Simulation summary

1. cubic boron arsenide, $\mathrm{As_{B}}$-$\mathrm{C_{As}}$ associate: HSE06 (remark: As_B–C_As can rearrange into a lower defect) binding energy (> 0 is attractive) for $\mathrm{As_{B}}^{0}$ + $\mathrm{C_{As}}^{-}$ ⇌ ($\mathrm{As_{B}}$–$\mathrm{C_{As}}$)$^{-}$ 1.27 eV
2. antifluorite Na2S in Fm-3m, interstitial Na: HSE06 (+/0) level relative to the valence band maximum 3.42 eV, (+/0) level's depth below the conduction band minimum 0.11 eV
3. LiNbO3-type magnesium titanate, point defect $\mathrm{Gd_{Mg}}$: r²SCAN with HSE06 band edges (remark: further charges may be stable; 4f levels left out) (+/0) level relative to the valence band maximum 4.44 eV, (+/0) level's depth below the conduction band minimum 0.67 eV
4. strontium zinc tantalate (Sr$_{3}$ZnTa$_{2}$O$_{9}$) in P$\bar{3}$m1, (0001) surface, outermost layer half a plane of Zn, subsurface Sr, from the bulk band edges: HSE06 ionization potential (IP) 5.61 eV
5. strontium stannate (SrSnO$_{3}$) in Cmcm, point defect $\mathrm{N_{O}}$, Wyckoff position 8f (0, 0.37, 0.55), at the chemical potential limit most favorable to the defect: r²SCAN with HSE06 band edges (remark: further charges may be stable) ΔE$_{f}$(q = 0) with the Fermi energy at the VBM 2.91 eV, ΔE$_{f}$(q = -1) with the Fermi energy at the VBM 5.70 eV
6. ScGaO$_{3}$ in C2/c, (001) surface, outermost layer 3 O, subsurface Ga: r2SCAN surface energy σ 1.46 J/m²
7. barium yttrium tantalate (Ba$_{2}$YTaO$_{6}$) in I4/m, point defect $\mathrm{Va_{O}}$, 4e site at (0, 0, 0.26), most favorable growth conditions for the defect: r²SCAN with HSE06 band edges (remark: further charges may be stable) defect formation energy at mid-gap -1.38 eV
8. Ga$_{2}$TeSe$_{2}$ in I4$_{1}$md, (101) surface, outermost layer half a plane of Ga, subsurface Te, from the bulk band edges: r²SCAN+rVV10 electron affinity (EA) 3.71 eV